{"compound": "Gd2ZnTiO6", "space_group": "P21/c", "method": "r2SCAN", "G-modulus [GPa]": 77, "Young's modulus of elasticity [GPa]": 202}
{"compound": "BaMg2O8Sb2", "space_group": "No. 148", "method": "r2SCAN", "G-modulus [GPa]": 35, "Young's modulus of elasticity [GPa]": 85}
{"compound": "Rb2Se4W", "space_group": "No. 62", "method": "r2SCAN+rVV10", "G-modulus [GPa]": 10, "Young's modulus of elasticity [GPa]": 25}
{"compound": "CaPt3B", "space_group": "P4mm", "method": "r2SCAN", "G-modulus [GPa]": 42, "Young's modulus of elasticity [GPa]": 117}
{"compound": "AlC2Zr3 MAX phase", "method": "r2SCAN+rVV10", "G-modulus [GPa]": 115, "Young's modulus of elasticity [GPa]": 275}
{"compound": "Zr2GeSi3", "space_group": "Pmmn", "method": "r2SCAN", "G-modulus [GPa]": 95, "Young's modulus of elasticity [GPa]": 228}
{"compound": "AlNi6W", "space_group": "No. 123", "method": "r2SCAN", "G-modulus [GPa]": 104, "Young's modulus of elasticity [GPa]": 271}
{"compound": "Li5H4", "space_group": "P-3m1", "method": "r2SCAN+rVV10", "G-modulus [GPa]": 21, "Young's modulus of elasticity [GPa]": 52}